Calculated properties

rhombohedral Ag$_{3}$SnF$_{7}$ in #160 was studied in BEEF-vdW, where its median optical transition energy equals 8.842 eV.
Within GGA-PBEsol, monoclinic Ti$_{2}$W$_{3}$Ni in #5 (P = 8 GPa) is found to have a V/N of 14.6 Å3/atom.
Within WC, beta-USi$_{2}$ in #191 is found to have a density of states within about 0.2 eV of the Fermi energy of 1.824 states/eV per atom, an average electron speed at the Fermi level of 1.743 10⁵ m/s, a spin polarization around the Fermi energy of 42.61 % and a highest spin magnetic moment among all atomic sites of 1.251 Bohr magnetons.
Within optB88-vdW, rhombohedral SiCl$_{3}$ in #148 (biaxial ε$_{∥}$ = -1.6%, (0001) plane) (remark: doubtful) is found to have a hole effective mass m$_{h}$* harmonically averaged over directions of 2.109 m0.